Computed values

Pb2Sn6Se7S (space group Cm); r2SCAN+rVV10; mean atomic volume: 26.9 A^3/atom
Cu2 In1 Mg1 (space group Fm$\bar{3}$m, no. 225); DFT-PBEsol; mean atomic volume: 15.4 A^3/atom
Al2 As2 Ga2 P1 Sb1 (space group Pm, no. 6); DFT-r2SCAN; mean atomic volume: 23.6 A^3/atom
Fe1 Mg1 Pt1 Rh1 (space group F$\bar{4}$3m, no. 216); DFT-PBEsol; mean atomic volume: 14.0 A^3/atom
Ag6 Al1 Au2 (space group Immm, no. 71); DFT-HSE06; mean atomic volume: 17.3 A^3/atom
Bi1 Sb2 Sc1 Se6 (space group Cm, no. 8); r2SCAN+D3(BJ); mean atomic volume: 27.0 A^3/atom
As4 Ga2 In3 P1 (space group Cm, no. 8); SevenNet-l3i5 (machine-learned potential); mean atomic volume: 26.6 A^3/atom
Al1 Cu2 S4 Tl1 (space group I$\bar{4}$, no. 82); MACE-MPA-0+D3(BJ) (machine-learned potential); mean atomic volume: 19.9 A^3/atom
Al3 Li1 Ni3 Sc3 Zn2 (space group Imm2, no. 44); r2SCAN+rVV10; mean atomic volume: 14.4 A^3/atom
Al1 Mn3 (space group Pm$\bar{3}$m, no. 221); DFT-PBEsol; mean atomic volume: 11.6 A^3/atom
L21 TaCo$_{2}$Al; DFT-PBEsol; mean atomic volume: 12.8 A^3/atom
Pt2Pd2Ni5 (space group C2/m); EAM (force field); mean atomic volume: 12.5 A^3/atom